DFT results

GGA-PBE gives LuPd4Al4 (P4/mmm) a density of 7.76 g/cm³, an energy above competing phases of 86 meV/atom, a cohesive energy of 4.45 eV/atom and a states at Fermi level of 0.50 per eV per atom.
r2SCAN meta-GGA gives NaIrB (P4/nmm) a density of 5.99 g/cm³, an energy above competing phases of 79 meV/atom, a cohesive energy of 5.05 eV/atom and a states at Fermi level of 0.31 per eV per atom.
r2SCAN+rVV10 predicts that PdPbF₆ (#166) has a density of 6.77 g/cm³ and a cohesive energy of 3.57 eV/atom.
r2SCAN meta-GGA predicts that Sn₂Zn₁₉PbS₁₉ (#156) has a density of 4.54 g/cm³, an energy above competing phases of 39 meV/atom, a cohesive energy of 3.15 eV/atom and a states at Fermi level of 0.05 per eV per atom.
r2SCAN meta-GGA predicts that CuBe2BTe4 (I-4) has a density of 5.63 g/cm³, an energy above competing phases of 105 meV/atom and a cohesive energy of 3.49 eV/atom.
r2SCAN meta-GGA gives Fe3N (C2221) a density of 7.20 g/cm³, an energy above competing phases of 72 meV/atom, a cohesive energy of 4.71 eV/atom and a states at Fermi level of 0.44 per eV per atom. In the lab, Fe3N (P6322) shows a density of 7.36 g/cm³.
r2SCAN+rVV10 gives ThSiTe (#129) a density of 8.02 g/cm³, an energy above competing phases of 68 meV/atom, a cohesive energy of 5.54 eV/atom and a states at Fermi level of 0.19 per eV per atom. Experimentally, it has a density of 7.97 g/cm³ (tetragonal, powder, directly measured).
r2SCAN+rVV10 gives Ge7SiAs8Se8 (Fdd2) a density of 4.79 g/cm³, an energy above competing phases of 5 meV/atom and a cohesive energy of 3.52 eV/atom.